First-principles data

harmonic transition-state theory on rev-vdW-DF2 gives the reaction N2H4* → 2 NH2* on Ru(0001) precovered with 1.3 PhEt per nm² (1.59 nm² cell, PhEt: ethylbenzene) (remark: this method missed its lab check on clean surfaces' barriers) a 200 °C forward rate constant, log10(k/s⁻¹) of 10.6, a 300 °C forward rate constant, log10(k/s⁻¹) of 11.1, a 400 °C forward rate constant, log10(k/s⁻¹) of 11.4 and a log10 of the reverse rate coefficient in s⁻¹ per surface site at 300 °C, for unit coverages of the reacting species of -4.6.
harmonic transition-state theory on rev-vdW-DF2 gives the bond scission of adsorbed CH3OH that gives CH2OH* and H* on platinum (111) (remark: this method missed its lab check on barriers) a 200 °C forward rate constant, log10(k/s⁻¹) of 7.4, a 300 °C forward rate constant, log10(k/s⁻¹) of 8.4, a 400 °C forward rate constant, log10(k/s⁻¹) of 9.0, a log10 of the reverse rate coefficient in s⁻¹ per surface site at 300 °C, for unit coverages of the reacting species of 5.2 and a log10 of the reactive sticking probability at 300 °C of -3.0.